Within DD-PBE0 on HSE06 geometries, a complex of niobium incorporated on the hafnium sublattice and hydrogen in an interstitial position (Nb(Hf)–H(i)) in monoclinic hafnium oxide (charge +1, spin 1/2, about C1 symmetry, nucleus: Hf with 7 O at 2.04 to 2.24 Å, 3.38 Å from the atom with the most spin) is found to have a Voronoi spin population of the atom of 0.006 electrons.
Within PBEsol on HSE06 geometries, a complex of vanadium incorporated on the silicon sublattice and a vacant carbon site in 4H-silicon carbide (4H polytype, charge 0, spin 1/2, on the hexagonal site of C and the hexagonal site of Si, about Cs symmetry, nucleus: V with 3 C at 2.05 Å, part of the defect and with the most spin) is found to have a Voronoi spin population of the atom of 0.838 electrons.